Calculated properties

## orthorhombic La2TeSeCl2 (space group No. 25)
r2SCAN+D3(BJ) results
remark: doubtful: the cell and its end members may not have kept one structure
excess enthalpy over a mechanical mixture of Pmmn LaSeCl and Pmmn LaTeCl: 37.52 meV/atom